DFT results

According to r2SCAN meta-GGA, the Y_La-V_O associate in hexagonal lanthana (minimum-energy configuration at every charge state) (remark: not checked against measurements) has a lowest principal value of the elastic dipole (positive if it expands the crystal) (charge +2, Fermi level at the valence band top) of -7.2 eV, a middle principal value of the elastic dipole (positive if it expands the crystal) (charge +2, Fermi level at the valence band top) of -7.2 eV and a highest principal value of the elastic dipole (positive if it expands the crystal) (charge +2, Fermi level at the valence band top) of 1.2 eV.